First-principles data

gallium mononitride (GaN), boron-tin pair (B(Ga)–Sn(Ga)), charge +1, C1 symmetry, local vibrational mode: the 4th highest of 7, mainly a stretch of N-B, in a phonon gap; r²SCAN; angle between the c axis and the displacement of the defect B atom 60 degrees